Computed values

[HSE06] orthorhombic Ga2Zn2Hf(110) (Cmcm, orthorhombic), t_film = 7.6 Å (remark: doubtful): work function φ = 3.9 eV